DFT results

r2SCAN meta-GGA gives Ca5Si2O8(SO4) (space group Pnma) a wavenumber of the most intense infrared band of 912 cm-1, an IIR of the strongest band of 1499 km/mol, a total IR intensity of 12289 km/mol and a highest polar LO phonon frequency of 1188 cm-1. r2SCAN meta-GGA gives Ca2SeS (space group R-3m) (at 300 K) a lattice thermal conductivity κL in the a direction of 10 W m⁻¹ K⁻¹, a b-direction phonon thermal conductivity kph of 10 W m⁻¹ K⁻¹ and a κ_lat (c axis) of 9.7 W m⁻¹ K⁻¹.